DFT results

Cd7HgO8 (space group Cmmm) by r2SCAN+D3(BJ) => calculated band-gap energy 0.00 eV